DFT results

[r2SCAN-D4//PBE0-D3(BJ)] gas-phase reaction Mo(NtBu)2(StBu)2 + H2 → Mo(NtBu)2H(StBu) + tBuSH (remark: not checked against measurements): activation enthalpy at 298 K (one step, from separated reactants) = 122.9 kJ/mol
[CCSD(T)//PBE0-D3(BJ)] gas-phase reaction ZrCl4 + HF → ZrFCl3 + HCl (remark: not checked against measurements; the reactants first form a complex; the barrier from the reactants' complex may be much higher): activation enthalpy at 298 K (one step, from separated reactants) = 5.5 kJ/mol
[optB88-vdW//PBE0-D3(BJ)] gas-phase reaction Al(CH3CH(CH3)O)(C2H5)2 → Al(C2H5)2(CH3) + CH3CHO (remark: the same calculation in ωB97M-V missed its lab check on main-group barriers; the saddle lies below the separated products): activation enthalpy at 298 K (one step) = 136.6 kJ/mol
[ωB97M-V//ωB97X-D3(BJ)] gas-phase ligand exchange Pt(CH3)2(cod) + BH3 → PtH(CH3)(cod) + BH2CH3, cod: 1,5-cyclooctadiene (remark: not checked against measurements): activation enthalpy at 298 K (from separated reactants, singlet path) = -13.7 kJ/mol
[ωB97M(2)//PBE0-D3(BJ)] the gas-phase reaction SiCl3OCH(CH2N(CH3)2)(CH3) → CH3N(CH3)CH2CHCH2 + SiCl3OH (remark: the same calculation in ωB97M-V missed its lab check on main-group barriers): activation enthalpy at 298 K (one step) = 232.9 kJ/mol
[ωB97M-V//ωB97X-D3(BJ)] gas-phase reaction HF + Si(OH)(OSiH3)3 → H2O + SiF(OSiH3)3, second reactant: a molecular model of a lone silanol; surface modeled: silica (remark: not checked against measurements): activation enthalpy at 298 K (from separated reactants, singlet path) = 58.8 kJ/mol
[ωB97M-V//PBE0-D3(BJ)] gas-phase reaction Mo(NtBu)2(OiPr)2 → Mo(NtBu)2H(OiPr) + Me2CO (remark: not checked against measurements): activation enthalpy at 298 K (one step) = 139.8 kJ/mol, Gibbs energy of activation at 298 K and 1 bar (one step) = 139 kJ/mol, Gibbs energy of activation at 500 K and 1 bar (one step) = 138 kJ/mol, Gibbs energy of activation at 700 K and 1 bar (one step) = 136 kJ/mol
[PW6B95-D3(BJ)//ωB97X-D3(BJ)] gas-phase reaction Hf(CH3)2Cp2 + C6H5OH → Hf(OC6H5)(CH3)2Cp + CpH, second reactant: a molecular model of a phenolic hydroxyl; surface modeled: an oxidised carbon mask, or a resist (remark: not checked against measurements; part of the path wasn't followed, so the barrier may be higher): activation enthalpy at 298 K (from separated reactants, singlet path) = 80.1 kJ/mol
[r2SCAN-D4//ωB97X-D3(BJ)] the gas-phase ligand exchange MoF6 + SiH2Cl2 → MoHF5 + SiHCl2F (remark: not checked against measurements): activation enthalpy at 298 K (from separated reactants, singlet path) = 75.9 kJ/mol
[PBE0-D3(BJ)//ωB97X-D3(BJ)] the gas-phase silylation SiCl4 + Si2H6 → SiH3SiCl3 + SiH3Cl (remark: not checked against measurements): activation enthalpy at 298 K (from separated reactants, singlet path) = 238.8 kJ/mol
[CCSD(T)//PBE0-D3(BJ)] gas-phase reaction GaEt3 → GaHEt2 + C2H4 (remark: the same calculation in ωB97M-V missed its lab check): activation enthalpy at 298 K (one step) = 139.4 kJ/mol
[r2SCAN-D4//ωB97M-V] gas-phase reaction SiH3Br → SiH2 + HBr (remark: the same calculation in ωB97M-V missed its lab check on main-group barriers; the saddle lies below the separated products): activation enthalpy at 298 K (one step) = 284.6 kJ/mol